1. ScZr2N (Cmmm, no. 65): PBEsol bulk modulus B0 109 GPa
2. Al2SiO5 (Pnnm): r2SCAN bulk modulus B0 159 GPa [lab value: bulk modulus = 165.9 GPa (andalusite, single crystal, Voigt average of single-crystal stiffnesses, Brillouin scattering)]